Simulation summary

We ran DFT (PBEsol) on Cu GB diffusion in fcc Rh (along the Σ7 (321)[-111] symmetric tilt GB) (remark: the same calculation in r2SCAN missed its lab check) and found that its energy of the substitutional Cu above the most stable state of Cu there is 0.00 eV, its energy of the pair of substitutional Cu and a vacancy on Rh sites above the most stable state of Cu there is 1.06 eV and its energy of the Cu interstitial or interstitialcy above the most stable state of Cu there is 0.93 eV.